Calculated properties

1. PbCO₂Cl (C2/m): MN15 theoretical band gap 6.2 eV
2. AuSn2 (Fm-3m): rSCAN average DOS within approximately ±0.2 eV of the Fermi level 0.510 states/eV per atom
3. W3TiC4 (P-6m2): PET-OMat-S (machine-learned potential) formation energy per atom -0.2 eV per atom
4. Mg₃ZnO₄ (R-3m), +1.6% axial strain in the [1-100] direction: AM05 theoretical lowest direct band-gap energy E_dir 3.330 eV